Rh thermal ALD process [RhCl(PF₃)₂]2/H₂ on Rh(211), doses: 10 Pa for 2 s then 100 Pa for 10 s, with 5 s purges; a mean-field microkinetic model on r2SCAN+rVV10//rev-vdW-DF2 (worse than guessing on published processes) (remark: this model missed its lab check; every site acts as a step edge in the model; the slab's lower magnetic state isn't used; self-limited growth; not yet steady); net Rh GPC at 200 °C 3.7 atoms/nm²